Computed values

a threefold-coordinated C atom with one dangling bond and three Si neighbours, near the interface between SiO$_{2}$ and 4H-SiC(1$\bar{1}$00) (depth 1.4 Å in 4H-SiC, interface 2) was studied in TASK (remark: one site in one model; the same calculation in HSE06 failed its lab check), where its ε(0/-1) − E$_{VBM}$, 4H-SiC equals 1.28 eV.